Calculated properties

With r2SCAN+U and HSE06, we obtain for low-temperature 2H-BaMnO<sub>3</sub> an electronic dielectric constant of 4.53, an ionic contribution to the dielectric constant of 18.8, a n of 2.13, a birefringence of 0.494, a sub-gap reflectivity R of 0.130 and an electronic polarizability of 8.89 Å³ per formula unit.